Calculated properties

[DFT (PBEsol)] MgMoN2 (P63/mmc), Sr substitutional on Mg, 1 of 8 replaced: ΔE_sub = 2.26 eV